- YCo in P6$_3$/mmc, no. 194, cell parameters taken from YRu: r2SCAN average distance from each atom to its closest neighbor 2.681 Å, ⟨d⟩ from the Co site to its 2 NNs 2.392 Å
- Li$_2$CaY$_3$S$_6$ in C2/m, no. 12: PET-OMat-S (machine-learned potential) bulk modulus 57 GPa
- W$_4$Mo$_3$ in R$\bar{3}$m, no. 166: r2SCAN density of electronic states g(E) within roughly 0.2 eV on either side of the Fermi level 0.464 states/eV per atom, G$_H$ 146.9 GPa, Young's modulus E in the Hill approximation 378.8 GPa, C11 489.1 GPa, C12 196.5 GPa, C13 212.8 GPa
- Cu$_5$Zn$_4$Sn in P4/mmm, no. 123: PBEsol ΔH$_f$ -0.03 eV per atom